DFT results

| crystal | space group | system | theory | mean outward NN displacement Δr around the defect [Å] | greatest distance moved by any host atom [Å] |
|---|---|---|---|---|---|
| trigonal As2 Ga1 In2 Sb1 | P3m1 | neutral As_Ga, supercell size: 24 atoms | DFT (r2SCAN) | 0.083 | 0.124 |
| rhodochrosite (MnCO3) | - | neutral V_C, supercell size: 40 atoms | DFT (r2SCAN) | 0.409 | 0.469 |